Formula	Symmetry	Method	Longitudinal sound velocity v_l (polycrystalline) [km s⁻¹]	Isotropic aggregate V_S [km s⁻¹]	Θ_D (elastic) [K]
K3SeO4H	P-43m	MACE-MPA-0 (machine-learned potential)	3.783	2.231	269.5